Calculated properties

Calculations on CCHCHCCCO adsorbed on Ir(211) with optB88-vdW//rev-vdW-DF2 (remark: the same calculation in rev-vdW-DF2 missed its lab check) yield a formation energy taking CH4(g), H2O(g) and H2(g) as reference states of 6.98 eV.

With r²SCAN+rVV10//rev-vdW-DF2, we obtain for atomic hydrogen adsorbed on rhodium (111) with SiCl preadsorbed at 7.0 per nm² (1.01 nm² cell) (remark: the same calculation in rev-vdW-DF2 missed its lab check on clean surfaces; the slab's lower magnetic state isn't used) an E_f [reference species: H2(g)] of -0.65 eV and a coverage-induced change in adsorption energy from the clean surface (positive if weaker) of -0.02 eV.

With HSE06 (relaxed in HSE06), we obtain for chlorine substituting for oxygen in amorphous Ga2O3 (at an O site originally bonded to Ga at 1.86 Å, Ga at 1.86 Å, Ga at 1.91 Å, Fermi level at the conduction band minimum, against ½Cl2 and ½O2) (remark: a learned potential made the glass; not checked against measurements; one site in one model; the ion has left its site, so it's more like an interstitial near a neutral vacancy; includes a lasting rearrangement of the glass) a formation energy in charge state -1 of 3.84 eV.

Calculations on a substitutional H on an O site in amorphous gallium zinc oxide (Ga/Zn = 1/1) (mean over sites, Fermi level at the conduction band minimum, against ½O2 and ½H2) with HSE06 (relaxed in HSE06) (remark: a learned potential made the glass; not checked against measurements; some of its traps are shallow in r2SCAN, and may ionise in a larger cell) yield a formation energy in charge state -1 of 4.21 eV.

With DFT (r2SCAN), we obtain for O interstitial in 3:1:1 (In:Ga:Zn) amorphous In-Ga-Zn oxide (at a site where it rests at charge 0 as a peroxide ion, with O bonded to In at 2.23 Å, In at 2.26 Å, and O bonded to In at 2.08 Å, Ga at 2.14 Å, Fermi level at the conduction band minimum, against ½O2) (remark: a learned potential made the glass; not checked against measurements, and a related check on crystals missed; a single hole may be bound too weakly; one site in one model) a formation energy in charge state -1 of 0.60 eV.

With HISS, we obtain for a Si vacancy near the pseudomorphic Si0.5Ge0.5/Si(001) interface (4.9 Å into the Si0.5Ge0.5 from interface 1, at a site bonded to 2 Ge + 2 Si, Fermi level at the VBM of Si0.5Ge0.5, against Si) (remark: one site in one model; not checked against measurements) a defect formation energy in charge state 0 of 3.69 eV, a defect formation energy in charge state -1 of 4.21 eV and a defect formation energy in charge state -2 of 5.06 eV.

With hybrid DFT (HSE06), we obtain for an O vacancy near the interface of HfO2/SiO2 on Si(001) (2.7 Å into the amorphous SiO2 from interface 2, the first interface of SiO2 with HfO2, at a site bonded to 2 Si, Fermi level at the VBM of Si, against O2 molecules) (remark: one site in one model; not checked against measurements) a defect formation energy in charge state 0 of 5.29 eV.

With rev-vdW-DF2, we obtain for Mo(cyclo[CCHCHCHCH])Cp adsorbed on Mo(321) (remark: this method missed its lab check) a formation energy relative to Mo(s), CH4(g) and H2(g) of 7.54 eV.

With hybrid DFT (HSE06), we obtain for (O2)_i in amorphous In–Ga–Zn–O (In:Ga:Zn = 3:2:1) (mean over sites beside voids, Fermi level at the conduction band minimum, against O2 gas) (remark: a learned potential made the glass; not checked against measurements, and a related check on crystals missed; without dispersion) a formation energy in charge state 0 of 1.21 eV, a formation energy in charge state -1 of 0.62 eV and a formation energy in charge state -2 of 0.29 eV.

With r²SCAN+rVV10//rev-vdW-DF2, we obtain for SiN(CH3)2/W(110) (remark: the same calculation in rev-vdW-DF2 missed its lab check) an energy of formation from CH4(g), NH3(g), SiH4(g) and H2(g) of -0.48 eV.

With RPBE//rev-vdW-DF2, we obtain for cyclo[C(CH2CH3)CH2CH2CHCH]/IrSi(011), Si-terminated (axes b < a < c) (remark: the same calculation in rev-vdW-DF2 missed its lab check) a formation energy (reference species: CH4(g), H2(g)) of 7.02 eV.

Calculations on the self-trapped-hole peroxide state (q = +2) in amorphous InGaZnO4 quenched at 3 K/ps (on atoms within a few Å of an O site at the top of the valence band, originally bonded to Zn at 1.89 Å, Zn at 1.94 Å, Zn at 1.99 Å, Zn at 2.10 Å, Fermi level at the conduction band minimum, against the perfect film) with DD-PBE0 (remark: a learned potential made the glass; not checked against measurements, and a related check on crystals missed; one site in one model) yield a formation energy in charge state +2 of 3.69 eV.

Calculations on V_Co (q = 0) in cubic CoSi2 (cobalt silicide) (No. 225) (rich limits set by the pure elements or spontaneous vacancies, ignoring other compounds) with DFT (r2SCAN) (remark: not checked against measurements) yield an E_f (Co-rich) of 2.06 eV and an E_f (Si-rich) of 0.83 eV.

With RPBE//rev-vdW-DF2, we obtain for Ti(NH)I on N/Ti-terminated TiN(100) (remark: the same calculation in rev-vdW-DF2 missed its lab check) a formation energy ΔEf with respect to solid titanium and gaseous HI, NH3 and H2 of -1.57 eV.

Calculations on CH3CH2CH2CH2 adsorbed on Si-terminated ZrSi2(021) (axes c < a < b) with RPBE//rev-vdW-DF2 (remark: the same calculation in rev-vdW-DF2 missed its lab check) yield a formation energy (reference species: CH4(g), H2(g)) of 2.72 eV.

Calculations on amorphous indium zinc oxide (In:Zn = 5:1 in atomic ratio) with interstitial oxygen (at a site where it rests at charge 0 as a peroxide ion, with O bonded to In at 2.19 Å, In at 2.26 Å, In at 2.37 Å, and O bonded to In at 2.18 Å, Zn at 2.20 Å, In at 2.23 Å, Fermi level at the conduction band minimum, against ½O2) with DD-PBE0 (remark: a learned potential made the glass; not checked against measurements, and a related check on crystals missed; one site in one model) yield a formation energy in charge state 0 of 0.65 eV and a formation energy in charge state -2 of -0.95 eV.

Calculations on F on O's site in amorphous In-Ga-Zn oxide (In:Ga:Zn = 1:1:2) (at an O site originally bonded to Ga at 1.84 Å, Ga at 1.88 Å, Zn at 1.97 Å, Fermi level at the conduction band minimum, against ½F2 and ½O2) with HISS (remark: a learned potential made the glass; not checked against measurements; one site in one model; includes a lasting rearrangement of the glass) yield a formation energy in charge state +1 of -0.30 eV.

Calculations on CH3CCHC(CH2)O adsorbed on Sc/Si-terminated ScSi(010) (axes c < a < b) with rev-vdW-DF2 (remark: this method missed its lab check) yield a formation energy taking CH4(g), H2O(g) and H2(g) as reference states of 3.70 eV.

Calculations on NH2 adsorbed on Mo/Si-terminated tetragonal MoSi2(110) with optB88-vdW//rev-vdW-DF2 (remark: the same calculation in rev-vdW-DF2 missed its lab check) yield a formation energy (reference species: NH3(g), H2(g)) of -0.91 eV.

Calculations on a self-trapped hole center in the peroxide configuration (q = +2) in amorphous In-Ga-Zn oxide (1:2:1 cation ratio) (on atoms within a few Å of an O site at the top of the valence band, originally bonded to Ga at 1.78 Å, Zn at 1.96 Å, In at 2.02 Å, Fermi level at the conduction band minimum, against the perfect film) with HISS (remark: a learned potential made the glass; not checked against measurements, and a related check on crystals missed; one site in one model; includes a lasting rearrangement of the glass) yield a formation energy in charge state +2 of 4.70 eV.

Calculations on AlH3Cl on the Al-terminated (100) surface of RuAl with r²SCAN+rVV10//rev-vdW-DF2 (remark: the same calculation in rev-vdW-DF2 missed its lab check) yield a formation energy relative to Al(s), HCl(g) and H2(g) of -3.59 eV.

Calculations on CH3C(CH)C(CH2)CH3/Ru(10-11) with rev-vdW-DF2 (remark: this method missed its lab check) yield a formation energy (reference species: CH4(g), H2(g)) of 3.29 eV.

With RPBE//rev-vdW-DF2, we obtain for surface-bound CHCHCHC on (210)-oriented HfSi (silicon termination, axial lengths b < c < a) (remark: the same calculation in rev-vdW-DF2 missed its lab check) a formation energy (reference species: CH4(g), H2(g)) of 5.49 eV.

With RPBE//rev-vdW-DF2, we obtain for adsorbed cyclo[C(CH2CH3)(SiCl)CHCHCHCH] on the Ni-terminated δ-Ni2Si(100) surface (axes b < a < c) (remark: the same calculation in rev-vdW-DF2 missed its lab check) an energy of formation from CH4(g), SiH4(g), HCl(g) and H2(g) of 6.68 eV.